First-principles data

HSE06 with independent particles, at long wavelengths gives BaNd2MnSeS4 (C2/m) a long-wave birefringence by independent particles on HSE06's bands of 0.012 and a long-wave refractive index by independent particles on HSE06's bands of 2.50.
HSE06 with independent particles, at long wavelengths predicts that BaLaFeO4 (No. 107) has a long-wave birefringence by independent particles on HSE06's bands of 0.037 and a long-wave refractive index by independent particles on HSE06's bands of 2.09.
HSE06 with independent particles, at long wavelengths gives Cs3MnH5 (No. 140) a long-wave birefringence by independent particles on HSE06's bands of 0.010 and a long-wave refractive index by independent particles on HSE06's bands of 1.72.
HSE06 with independent particles, at long wavelengths gives NaLiMnTe2 (No. 156) a long-wave birefringence by independent particles on HSE06's bands of 0.035 and a long-wave refractive index by independent particles on HSE06's bands of 2.33.
HSE06 with independent particles, at long wavelengths gives CuAlGeSiAs4 (Pc) a long-wave birefringence by independent particles on HSE06's bands of 0.111 and a long-wave refractive index by independent particles on HSE06's bands of 3.26.